DFT results

When F at the Σ9 symmetric tilt grain boundary with [1-10] tilt axis and (221) habit plane in fcc Ir (one Ir atom replaced by solute per 0.89 nm² of GB, 1.5 Å from the boundary plane) is calculated with r2SCAN (remark: this method missed its lab check), the solute binding energy relative to a substitutional site in bulk Ir, negative if bound is -0.96 eV.